Within ωB97M-V/SMD//B3LYP-D4, the aqueous-phase oxidation of Si(SiH3)2(OH)-SiH3 (a model cluster for silicon) by ClO⁻ at the Si-Si bond (3 further explicit waters, etchant at 1 mol/L, multistep oxidation) (remark: this method missed its lab check) is found to have an electronic energy of the pre-reaction complex with respect to the separated reactants of -46.3 kJ/mol, an electronic energy of TS1 (Si–O bond formation) relative to the isolated reactants of -37.2 kJ/mol, an electronic energy of the intermediate relative to the separated reactants (with the bond whole) of -44.8 kJ/mol, an electronic energy of the second transition state relative to the separated reactants (Si-O forms, Si-Si breaks and O-Cl breaks) of -30.9 kJ/mol and a product complex (PC) electronic energy relative to infinitely separated reactants of -558.5 kJ/mol.
Within rev-vdW-DF2//r²SCAN+rVV10, H2O adsorbed on a full inhibitor layer of bis(dimethylamino)dimethylsilane (bound by SiMe2(NMe2)2 → SiC6H17N2* + ½ H2; 1.9 per nm²) on clean Ru(0001) (1.57 nm² cell) (remark: r2SCAN+rVV10 missed its lab check on layers' densities and losses; the reference surface relaxed to a lower form) is found to have a molecular adsorption energy (negative if bound) of -0.33 eV.
Within ωB97M-V/SMD//B3LYP-D4, the fourth intermediate in the aqueous cleavage of the Si-N bond of Si(NHSiH3)2F-NHSiH3 (a cluster model of silicon nitride) by water (helped by H2SO4) (3 further explicit waters, etchant at 1 mol/L, its parts already together, associative path; at this point: adduct) is found to have a bond order (Wiberg) of the Si–N linkage to the departing fragment of 0.41, an IAO atomic charge at the Si centre of 1.78 e and a q_IAO(leaving N) of -0.92 e.
The etch step *Al + *NH2 + HF(g) + HF(g) → *Al-F + HF(g) + NH3(g) (HF turning NH2 into NH3, with a second HF as the proton's relay) on AlN(10-10) surface with one NH2 on every surface Al atom and one H on every surface N atom (0.93 nm² cell) was studied in r²SCAN+rVV10, where its change in outward dipole moment per cell after the reaction step and removal of any gaseous product, relative to the surface before the step equals -0.15 e Å.
Within RPBE//rev-vdW-DF2, H* + Ta(CH3)3Cl2* → CH4* + Ta(CH3)2Cl2* on Si-terminated TaSi2(10-12) (remark: this method puts whole depositions too far uphill; the surface itself rearranges) is found to have a ΔE_r (each adsorbed species calculated separately) of -1.39 eV.
gaseous Te(NMe2)2⁺ (doublet, cation of: bis(dimethylamido)tellurium) was studied in ωB97X-D3(BJ), where its stockholder (Hirshfeld) charge on Te equals 0.57 e, its q_min (Hirshfeld, one NMe2 ligand) equals 0.11 e, its highest net Hirshfeld charge of any dimethylamide ligand equals 0.31 e, its Hirshfeld atomic spin population of tellurium equals 0.42, its lowest integrated Hirshfeld spin density on a dimethylamido (NMe2) ligand equals 0.03 and its maximum spin population on an individual dimethylamide ligand from Hirshfeld analysis equals 0.55.
the gas-phase reaction Rh(MeCp)(C2H4)2 → Rh(MeCp)(C2H4) + C2H4 was studied in CCSD(T)//PBE0-D3(BJ) (remark: not checked against measurements), where its bond dissociation enthalpy at 298 K equals 169.8 kJ/mol.
the elementary step SiHN(CH3)2* + * → SiN(CH3)2* + H* on tetragonal WSi2(112) with Si termination was studied in r²SCAN+rVV10//rev-vdW-DF2 (remark: the same calculation in rev-vdW-DF2 missed its lab check; the surface itself rearranges; the barrier may be too low, as DFT didn't follow the whole path), where its E_TS − E_IS, with the adsorbed reactant as initial state equals 1.03 eV.
a free-standing (0001) film of 8 cation layers cut from α (corundum, R-3c) Al2O3 (indexed on a 4.8 × 4.8 × 13.0 Å cell, with 1 × (3 O replaced by 2 N) on each face per 20 Å² cell) was studied in r²SCAN+rVV10 (remark: not checked against measurements; it may have no barrier to the lower form; only metastable), where its specific surface energy (mean of both faces, relative to the crystal and free NH3 and H2O at 0 K) equals 8.5 J/m^2, its energy relative to the bulk α (corundum, R-3c) phase and free NH3 and H2O at 0 K equals 1300.0 meV per cation, its oxygen-to-nitrogen exchange reaction energy of the bare film with NH3, evolving H2O, per 3 O replaced by 2 N (negative when favoured) equals 7.778 eV, its ΔE above the lowest-energy configuration found for the same film equals 11 meV per cation, its vacuum-level difference ΔE_vac between the two sides (absolute value) equals 1.21 eV and its ionisation energy change ΔIE from the bare film (bulk band-edge reference, two-face average) equals 1.43 eV.
Within r²SCAN+rVV10, the reaction O-H* + ZrCp(NMe2)3 → O-Zr(C5H5)(NMe2)2* + HNMe2 (first ligand exchange) on hydroxylated monoclinic HfO2(001) surface with a bridging OH density of 7.6 nm⁻² (1.06 nm² cell) is found to have a r(Zr-O), bond formed, in the product geometry of 2.27 Å.
Within r2SCAN meta-GGA, O-deficient, Cd-doped monoclinic Hf0.5Zr0.5O2 (P21/c), 9.38% of cation sites holding Cd and 4.69% of O sites empty for charge neutrality (stress-free, one quasi-random Zr15Hf14Cd3O61 cell) (remark: not checked against measurements; the polar phase is strongly distorted; a more distorted form of the stress-free polar phase is lower) is found to have a relative energy (polar Pca2_1 phase = 0) of -40.1 meV per formula unit.
gaseous Ni(C2H4)(CO) (name: carbonyl(ethylene)nickel) was studied in CCSD(T)//ωB97X-D3(BJ) (remark: not checked against measurements; spin-contaminated), where its adiabatic electron affinity (AEA) equals 0.32 eV and its E(neutral) − E(anion) at the anion's equilibrium geometry equals 0.50 eV.